| Formula | Symmetry | Case | Theory | Result | measured |
|---|---|---|---|---|---|
| wurtzite GaP | P63mc | (10-10) surface, 10.0 Å film | PBE | ionization potential 5.25 eV | GaP (F-43m): ionisation energy = 5.86 eV |
| CdI2-type GeI2 | P-3m1 | sheet, 4 layers | LDA | hole mass (harmonic mean over directions) 2.564 m_e | - |
| Pb2La3Ca3 | R-3m | neutral lead monovacancy (V_Pb) (site 2 of 2), periodic cell with 32 atoms | PBE | density of states within about 0.4 eV of the Fermi level 0.989 states/eV per atom | - |
| GaAl2Sc3N6 | R3 | neutral gallium antisite on the scandium site (Ga_Sc), periodic cell with 24 atoms | AM05 | calculated widest gap near the Fermi level 2.743 eV; calculated gap between filled and empty levels 2.743 eV | - |
| ordered Mg0.5Cd0.5O | P4/mmm | (110) surface, 4.6 Å thick film | HSE06@PBE | ionization potential 5.38 eV | - |
| ordered ZnS0.5Se0.5 | R3m | (11-20) surface, 3.9 Å thick film | PBE | electron affinity 2.94 eV | - |
| Ca3Ga8 | C2/m | - | r²SCAN | density of states within about 0.4 eV of the Fermi level 0.293 states/eV per atom | - |
| Na6SbBi | P-6m2 | (11-20) surface, 13.6 Å thick film | HSE06+D3(BJ) | ionization potential 3.78 eV | - |